crystal, space group, functional, result
HgTlPbAs, P3m1, r2SCAN+rVV10, formation energy from the elements 0.04 eV per atom
nickel copper silicide (Ni2CuSi4), R-3m, DFT-r2SCAN, N(EF) 0.23 per eV per atom
BaSrCdAsP, Cmc2_1, r2SCAN+rVV10, elastic constant C11 100 GPa; elastic constant C12 33.1 GPa; elastic constant C13 26.6 GPa; elastic constant C22 79.9 GPa; elastic constant C23 30.9 GPa; elastic constant C33 58.0 GPa
In5SnBi, P4/mmm, DFT-r2SCAN, plasma frequency ωp 7.19 eV; Fermi velocity vF (rms) 11.5 ×10⁵ m/s; λ × ρ0 11.5 ×10⁻¹⁶ Ω m²; lowest plasma frequency ωp 7.06 eV; maximum Drude plasma frequency 7.44 eV; ρλ product along the best axis 10.9 ×10⁻¹⁶ Ω m²
RhPtCu6, P4/mmm, DFT-r2SCAN, N(EF) with SOC 0.67 per eV per atom; cohesive energy per atom with spin-orbit coupling (SOC) 4.27 eV per atom
intermetallic In4SnBi, Pmma, DFT-r2SCAN, mean atoms-in-molecules (AIM) charge on In 0.13 e; mean atoms-in-molecules (AIM) charge on Sn -0.18 e; mean atoms-in-molecules (AIM) charge on Bi -0.34 e
Ag3BrCl3, P2_1/m, r2SCAN+rVV10, occupation n_4d per Ag atom 9.8; occupied Ag 4d band center relative to the Fermi level -2.74 eV; occupation n_4p per Br atom 5.4; occupied Br 4p band center relative to the Fermi level -2.13 eV; occupation n_3p per Cl atom 5.5; occupied Cl 3p band center relative to the Fermi level -3.26 eV
Ag2SbBr5, Cm, DFT-HSE06, theoretical band gap 2.86 eV